Simulation summary

Within HSE06 on r²SCAN geometries, a Ga atom (bonded to 5 O at 1.86 to 2.19 Å) in a-InGaZnO4 model prepared by cooling at 270 K/ps (melt-quench model no. 2, without defects) (remark: such values missed their lab check; a learned potential made the glass) is found to have a ⁷¹Ga C_Q of 20.7 MHz.